DFT results

At the HSE06 level, Ba2Ca2Au4AsP3 (Cm) shows a ΔEf of -1.0 eV atom⁻¹.
According to vdW-DF2, AlB5N6 (P3m1) (at 10 GPa) has a calculated smallest direct gap of 5.210 eV.
At the PBEsol level, Cd4SnSiO8 (I-4) shows a bulk modulus of 63 GPa.
According to SevenNet-l3i5+D3(BJ) (machine-learned potential), SOI2 (P21/m) has a lowest optical-branch frequency at the BZ center (negative for an imaginary mode) of 16.06 cm^-1.
According to HSE06, wurtzite carborundum (-1.2% [1-100] uniaxial strain) has a calculated E_gap of 3.1 eV. As measured, unstrained SiC (2H, P63mc) has a band gap of 3.2 eV.
According to WC, hexagonal NiSn (P6_3/mmc) (+0.75% [0001] uniaxial strain) has a density of electronic states g(E) within roughly 0.2 eV on either side of the Fermi level of 0.524 states/eV per atom and an average Fermi velocity of 6.930 10⁵ m/s.
According to HSE06, orthorhombic La2Al3Si (Pmm2) has a G_VRH of 59.83 GPa, a Hill-averaged Young's modulus of 141.3 GPa, a ν (Hill average) of 0.181, a longitudinal sound speed in the polycrystalline material of 5.877 km s⁻¹, a transverse sound velocity vt of the polycrystalline aggregate of 3.669 km s⁻¹ and a θD^el of 416.7 K.
According to B3PW91, tetragonal CuAgHgSnS4 (I-4) has a calculated E_gap of 1.0 eV.